DFT results

La2Y3Si3C [P6_3/mcm, No. 193], (0001) slab | DFT-r2SCAN (remark: perhaps lowered by a distortion) | E_surf 0.77 J/m²
MgSn2S3 [Pnma], (101) surface | DFT-r2SCAN | E_surf 0.16 J/m²
ordered OsSiTe0.5Se0.5 [P2_1, No. 4], (102) slab | DFT-PBEsol | E_surf 1.44 J/m²
CsPd2P4 [I4/mmm, No. 139], (101) slab | DFT-r2SCAN | E_surf 0.34 J/m²
Cd14SiTe16 [I-42m, No. 121], (110) slab | r2SCAN+rVV10 | E_surf 0.37 J/m²
PbY2O2 [I4/mmm, No. 139], (102) slab | DFT-r2SCAN | E_surf 0.86 J/m²
In4Ga2O9 [Cmcm, No. 63], (310) slab | DFT-r2SCAN | E_surf 1.19 J/m²
Ba4ZnInNb2O12 [P4/mmm, No. 123], (110) slab | DFT-r2SCAN | E_surf 1.04 J/m²
Cu2Ta4O11 [C2/c], (100) surface | r2SCAN+U | E_surf 1.05 J/m²
ordered K0.5Li0.5ScTe2 [Cmcm, No. 63], (130) slab | r2SCAN+rVV10 | E_surf 0.41 J/m²
Ta6NiRh [Pm-3, No. 200], (111) slab, nonmagnetic calculation | DFT-r2SCAN | E_surf 2.77 J/m²
tristrontium silicate [P4/ncc, No. 130], (101) slab | r2SCAN+rVV10 | E_surf 1.21 J/m²
Mg7NiO8 [P4/mmm, No. 123], (001) slab | r2SCAN+U | E_surf 1.07 J/m²
(C16H17ONSe)(C16H17O2N) [P1, No. 1], (1-10) slab | r2SCAN+D4 | E_surf 0.14 J/m²
Zn2SiS4 [Pnma, No. 62], (101) slab | r2SCAN+rVV10 | E_surf 0.54 J/m²
Cu2AlBTe4 [I-4, No. 82], (110) slab | DFT-r2SCAN | E_surf 0.67 J/m²
Ca7Mg16BeF48 [Cm], (110) surface | DFT-r2SCAN | E_surf 0.73 J/m²
Li3IrPd4Cd4In4 [P4/mmm, No. 123], (001) slab | r2SCAN+rVV10 | E_surf 1.14 J/m²
K3Na2Ag3Sn4O12 [C2/m, No. 12], (001) slab | DFT-r2SCAN | E_surf 0.66 J/m²
FeCoP [Pnma], (101) surface | DFT-r2SCAN | E_surf 1.87 J/m²
Ca6Cd2As2S5 [R-3m, No. 166], (0001) slab | DFT-r2SCAN | E_surf 0.57 J/m²
hexagonal lithium peroxide, (20-21) slab | DFT-r2SCAN | E_surf 0.81 J/m²
HfZrIr2Sb2 [P-4m2], (201) surface | DFT-r2SCAN (remark: may be polar) | E_surf 1.91 J/m²
Cu11As [P-3m1, No. 164], (20-21) slab | DFT-r2SCAN | E_surf 1.29 J/m²